Crystal  Symmetry  Case  experiment  Method  Remark  Result
Na2LiNi3O6  #2  -  -  r2SCAN  -  magnetic moment per atom 0.25 μB per atom
(010) TiPtNiAl3 surface  #38  d_slab = 5.8 Å  -  PBEsol  -  average distance from each atom to its closest neighbor 2.582 Å; slab thickness d between the centres of the outermost atoms 4.147 Å; smallest interatomic separation 2.459 Å
(110) bcc Fe surface  -  d_slab = 11.9 Å  Fe (Im-3m): mean surface energy = 1.95 J/m²  PBE  doubtful: it includes the strain energy of another functional's geometry  surface energy 2.50 J/m²
(100) ThCr2Si2-type BaNi2As2 surface  -  d_slab = 4.2 Å  -  PBE  -  work function Φ 4.42 eV
MoWTe4  #12  2D slab, 2L  -  r2SCAN+rVV10  -  energy of cleavage 0.38 J/m²
Mn3Sn  -  slab cut parallel to the (0001) plane, thickness of about 8 Å, with substitution of the outermost Mn by Ni  -  PBE  -  electronic DOS in a window of about ±0.2 eV centered on the Fermi energy 0.778 states/eV per atom; DOS spin polarization near E_F -11.34 %; maximum atom-resolved spin moment 2.565 μB
Hf3ZrN4  #8  neutral hafnium-site vacancy (site 1 of 2), simulation box of 40 atoms  -  PBE  -  electronic DOS in a window of about ±0.4 eV centered on the Fermi energy 0.270 states/eV per atom
(100) α-LaC2 surface  -  d_slab = 9.7 Å  -  PBEsol  -  average distance from each atom to its closest neighbor 1.738 Å; slab thickness d between the centres of the outermost atoms 7.819 Å; smallest interatomic separation 1.278 Å